Simulation summary

Within SevenNet-l3i5 (machine-learned potential), CdHgO₂ [P4/mmm] (+2.25% strain applied along the [100] axis) is found to have an E(ε) − E(0) of 1.865 meV/atom and a uniaxial stress (tension positive) of 1.829 GPa.

N₂TaV [P3m1] (-3% strain applied along the [0001] axis) was studied in DFT-LDA, where its density of states N(E) averaged over approximately E_F ± 0.4 eV equals 0.554 states/eV per atom.